DFT results

With PBE0-D3(BJ) on r²SCAN+rVV10 geometries, we obtain for the reaction Se-Se + HCl → Se-Cl + H-Se of one molecule with one Se-Se bond in amorphous-phase GeSe$_2$ (representative 2.35 Å Se–Se bond, attacked Se with 1 Se + 1 Ge neighbours, leaving Se with 1 Se + 1 Ge at 96° to the bond) (remark: a learned potential made the glass) a calculated Γ-point band gap of the cell before the molecule is introduced of 2.59 eV and a calculated band gap E$_g$ of the simulation cell (Γ point, pre-reactive complex) of 2.60 eV.

With HSE06, we obtain for Cu$_{Mg}$ in magnesium oxide (MgO) in Fm$\bar{3}$m, no. 225 (net spin moment: 2 μB for charge +1, 1 μB for charge 0) (remark: such energies were too low in their lab check) a vertical transition energy for radiative electron capture, initial charge state +1 of 3.91 eV, a vertical electron photoionization energy of the defect in charge state 0 of 6.27 eV, a vertical emission energy for recombination of a valence band hole with the defect in charge state 0 of 0.27 eV and a vertical photoionisation energy for hole release from charge state +1 of 2.63 eV.

Calculations on initially bare rutile SnO2(110), after replacing 7.0 O per nm² by 2 Br each (1.29 nm² cell) with r²SCAN+rVV10 (remark: a rebuilt layer, which a real surface needn't reach; sensitive to the slab's thickness) yield a shift of the vacuum level from the unmodified surface, relative to the potential deep in the slab of -0.06 eV.

With r²SCAN + T-matrix and Boltzmann transport, we obtain for Au$_{i}$ in 4H-silicon carbide in P6$_3$mc, no. 186 (4H, q = +1, n$_{def}$ = 1×10²⁰ cm⁻³, without phonon-carrier scattering, isotropic average) (remark: this method missed its lab check on dopants that give free carriers; the defect's scattering is probably a little low; rough, as a distortion around the defect is nearly unstable; its structure depends on the supercell's size) a κ$_{lat}$(200 K) of 116 W/mK, a κ$_{lat}$(400 K) of 86.1 W/mK and a κ$_{lat}$(600 K) of 68.2 W/mK.